Computed values

[r²SCAN+rVV10] TiSnO4 (space group Cmmm): formation energy from the elements = -2.64 eV per atom
[DFT-r2SCAN] ZnInON (space group P3m1): formation energy from the elements = -0.81 eV per atom
[DFT-r2SCAN] Zr₄NiGe (space group P4/mcc): formation energy from the elements = -0.51 eV per atom
[HSE06+D3] CaI2 (space group P-3m1): formation energy from the elements = -1.82 eV per atom [expt.: formation enthalpy -1.847 eV/atom]